Calculated properties

compound & theory & remark & enthalpy of bond dissociation at 298 K [kJ/mol] & ΔG (298 K, 1 bar) [kJ/mol] & ΔG (500 K, 1 bar) [kJ/mol] & ΔG (700 K, 1 bar) [kJ/mol] \\
\hline
gas-phase reaction SeH(NCO) → SeH + NCO & ωB97M-V//PBE0-D3(BJ) & not checked against measurements & 239.2 & 200 & 172 & 145 \\